First-principles data

a Ge dangling bond (backed by three Si) with added OH near the interface of SiO2 on relaxed Si0.75Ge0.25(001), 0.6 Å into the Si0.75Ge0.25 from interface 2 / HSE06 hybrid DFT (remark: one site in one model; the site was built around H, so may be tight; a lower structure may be missing; not checked against measurements) / binding energy (positive if bound) relative to a free OH radical (charge 0 before and after) 3.63 eV / binding energy (positive if bound) relative to a free OH radical (Fermi level at the VBM of Si0.75Ge0.25) 3.63 eV / binding energy (positive if bound) relative to a free OH radical (Fermi level at mid-gap of Si0.75Ge0.25) 3.45 eV / binding energy (positive if bound) relative to a free OH radical (Fermi level at the CBM of Si0.75Ge0.25) 2.94 eV
Si_2O≡Si• dangling bond with added OH, near the Al2O3/Si(001) interface, 0.6 Å into the Si from interface 1, the upper (001) face of Si against Al2O3 / HSE06 hybrid DFT (remark: one site in one model; the site was built around H, so may be tight; a lower structure may be missing; not checked against measurements) / binding energy (positive if bound) relative to a free OH radical (charge 0 before and after) 4.92 eV / binding energy (positive if bound) relative to a free OH radical (Fermi level at the VBM of Si) 4.34 eV / binding energy (positive if bound) relative to a free OH radical (Fermi level at mid-gap of Si) 4.90 eV / binding energy (positive if bound) relative to a free OH radical (Fermi level at the CBM of Si) 4.74 eV
a Si dangling bond (backed by two N and one O) with added OH near the interface of Si2N2O on Si(001), 3.4 Å into the amorphous Si2N2O from interface 2 / r2SCAN meta-GGA (remark: one site in one model; the site was built around H, so may be tight; a lower structure may be missing; the passivant also bonds to other atoms; not checked against measurements) / binding energy (positive if bound) relative to a free OH radical (charge 0 before and after) 4.80 eV / binding energy (positive if bound) relative to a free OH radical (Fermi level at the VBM of Si) 3.45 eV / binding energy (positive if bound) relative to a free OH radical (Fermi level at mid-gap of Si) 3.83 eV / binding energy (positive if bound) relative to a free OH radical (Fermi level at the CBM of Si) 4.21 eV
threefold-coordinated Ge (three Ge neighbours) with added OH, close to the interface of GeO2 on Ge(001), 1.4 Å into the Ge from interface 2 / r2SCAN meta-GGA (remark: one site in one model; the site was built around H, so may be tight; a lower structure may be missing; the passivant also bonds to other atoms; its depth differs with its charge; not checked against measurements) / binding energy (positive if bound) relative to a free OH radical (charge 0 before and after) 3.35 eV / binding energy (positive if bound) relative to a free OH radical (Fermi level at the VBM of Ge) 3.27 eV / binding energy (positive if bound) relative to a free OH radical (Fermi level at mid-gap of Ge) 3.14 eV / binding energy (positive if bound) relative to a free OH radical (Fermi level at the CBM of Ge) 3.01 eV